{"compound": "tetragonal ordered Sc₀.₆₂₅In₀.₃₇₅N", "space_group": "No. 99", "method": "LDA", "ΔHf [eV atom⁻¹]": -1.47}
{"compound": "tetragonal ordered W₁.₅Mo₀.₅Cr", "space_group": "No. 123", "method": "BLYP", "remark": "doubtful: it includes the strain energy of another functional's geometry", "ΔHf [eV atom⁻¹]": 0.09}
{"compound": "SbAs2Se6", "space_group": "C2/c", "method": "vdW-DF3-opt2", "remark": "doubtful: it includes the strain energy of another functional's geometry", "ΔHf [eV atom⁻¹]": -0.04}
{"compound": "monoclinic TaWS₃Te", "space_group": "No. 8", "system": "sheet, 1 layer", "method": "rVV10", "ΔHf [eV atom⁻¹]": -0.67}
{"compound": "La4PdPSe2", "space_group": "P2/m", "method": "LAK", "remark": "doubtful: it includes the strain energy of another functional's geometry", "ΔHf [eV atom⁻¹]": -1.71}
{"compound": "tetragonal Mg₂PdSn₂ intermetallic", "space_group": "No. 141", "method": "vdW-DF2", "remark": "doubtful: it includes the strain energy of another functional's geometry", "ΔHf [eV atom⁻¹]": -0.18}
{"compound": "Au4In4Te7Se", "space_group": "Cm", "method": "r2SCAN", "ΔHf [eV atom⁻¹]": -0.35}
{"compound": "orthorhombic Ge₉C", "space_group": "No. 44", "method": "HSE06", "remark": "doubtful: it includes the strain energy of another functional's geometry", "ΔHf [eV atom⁻¹]": 0.23}
{"compound": "orthorhombic Rb₂CdSn intermetallic", "space_group": "No. 63", "method": "r2SCAN", "ΔHf [eV atom⁻¹]": -0.28}
{"compound": "V2MoRu3", "space_group": "P4/mmm", "method": "SOGGA", "remark": "doubtful: it includes the strain energy of another functional's geometry", "ΔHf [eV atom⁻¹]": -0.12}
{"compound": "monoclinic NaMnO₄ (sodium manganese oxide)", "space_group": "No. 14", "method": "HSE06", "ΔHf [eV atom⁻¹]": -1.00}
{"compound": "Ni2GaS3", "space_group": "Cc", "method": "MACE-MPA-0 (machine-learned potential)", "ΔHf [eV atom⁻¹]": -0.48}
{"compound": "NiNbGe2", "space_group": "P4/nmm", "method": "PBEsol", "ΔHf [eV atom⁻¹]": -0.44}
{"compound": "monoclinic Rh₇In₃ intermetallic", "space_group": "No. 12", "method": "PET-OMat-S (machine-learned potential)", "ΔHf [eV atom⁻¹]": -0.16}
{"compound": "KNa2AsO4", "space_group": "I-42m", "method": "SCAN", "remark": "doubtful: it includes the strain energy of another functional's geometry", "ΔHf [eV atom⁻¹]": -1.94}
{"compound": "hexagonal Mg₃RuPd₂Ge₃ (magnesium ruthenium palladium germanide)", "space_group": "No. 189", "method": "PET-OMat-S (machine-learned potential)", "ΔHf [eV atom⁻¹]": -0.47}
{"compound": "hexagonal Hf₆AlAs₂ (hafnium aluminum arsenide)", "space_group": "No. 189", "method": "HSE06", "ΔHf [eV atom⁻¹]": -0.72}
{"compound": "hexagonal MnSn intermetallic", "space_group": "No. 191", "method": "PET-OMat-S (machine-learned potential)", "ΔHf [eV atom⁻¹]": -0.03}
{"compound": "monoclinic InGa₂Te₃ (indium gallium telluride)", "space_group": "No. 8", "system": "sheet, 1 layer", "method": "r²SCAN+rVV10", "ΔHf [eV atom⁻¹]": -0.35}
{"compound": "hexagonal RbMo₃Se₃ (rubidium molybdenum selenide)", "space_group": "No. 176", "method": "r2SCAN", "ΔHf [eV atom⁻¹]": -0.85}
{"compound": "monoclinic Hf₃SnSe₆Te₂", "space_group": "No. 8", "method": "rVV10", "ΔHf [eV atom⁻¹]": -0.90}
{"compound": "triclinic ordered K₀.₅Rb₁.₅Al₂As₂O", "space_group": "No. 1", "method": "mBEEF", "remark": "doubtful: it includes the strain energy of another functional's geometry", "ΔHf [eV atom⁻¹]": -1.32}
{"compound": "trigonal RbGaPH", "space_group": "No. 156", "method": "HSE06", "ΔHf [eV atom⁻¹]": -0.42}
{"compound": "tetragonal ordered Ta₀.₈₇₅Nb₀.₁₂₅", "space_group": "No. 139", "method": "HSE06", "remark": "doubtful: it includes the strain energy of another functional's geometry", "ΔHf [eV atom⁻¹]": 0.00}
{"compound": "monoclinic ordered In₀.₂Ga₀.₄Al₀.₄As", "space_group": "No. 8", "method": "PBEsol", "ΔHf [eV atom⁻¹]": -0.11}
{"compound": "cubic ordered NbCoSi₀.₂₅Ge₀.₇₅", "space_group": "No. 215", "method": "PBEsol", "ΔHf [eV atom⁻¹]": -0.61}
{"compound": "trigonal CaRu₂O₆ (calcium ruthenium oxide)", "space_group": "No. 162", "method": "LDA", "remark": "doubtful: it includes the strain energy of another functional's geometry", "ΔHf [eV atom⁻¹]": -1.81}
{"compound": "hexagonal Ni₂AsSe₂", "space_group": "No. 194", "method": "r2SCAN", "remark": "doubtful: it includes the strain energy of another functional's geometry", "ΔHf [eV atom⁻¹]": -0.33}
{"compound": "tetragonal Cs₂IrCl₄IBr", "space_group": "No. 107", "method": "MACE-MPA-0 (machine-learned potential)", "ΔHf [eV atom⁻¹]": -1.25}
{"compound": "tetragonal Hf₄CuP (hafnium copper phosphide)", "space_group": "No. 124", "method": "BEEF-vdW", "remark": "doubtful: it includes the strain energy of another functional's geometry", "ΔHf [eV atom⁻¹]": -0.51}
{"compound": "trigonal SrMgCu₂Ga₂ intermetallic", "space_group": "No. 164", "method": "PET-MAD-S 1.6 (machine-learned potential)", "ΔHf [eV atom⁻¹]": -0.34}
{"compound": "monoclinic Rb₄CuAu₃O₈ (rubidium copper gold oxide)", "space_group": "No. 8", "method": "PBEsol", "remark": "doubtful: it relaxed to a cell whose proportions differ from the given one's by over 8%", "ΔHf [eV atom⁻¹]": -0.88}